DFT results

Within DFT (r2SCAN), orthorhombic YRhGe₂ (Immm, No. 71) is found to have a colour CIELAB (L*) of 74, a colour CIELAB (a*) of -1, a colour CIELAB (b*) of 0.00 and a colour CIELAB (C*) of 1. Within DFT (r2SCAN), tetragonal SrCu₄Sn₂ (I4/mcm, No. 140) is found to have a nearest neighbours (Cu–Cu) of 2.48 Å, a nearest neighbours (Cu–Sn) of 2.65 Å and a nearest neighbours (Sr–Cu) of 3.27 Å.